1. MoO2Cl2 adsorbed on bare Cu(110), coverage 0.93 per nm², intact: rev-vdW-DF2 (remark: partly dissociated, with a bond stretched by over 18%; at best metastable, as a reacted form is lower in r2SCAN+rVV10) shortest Mo-Cu bond length between adsorbate and surface 2.71 Å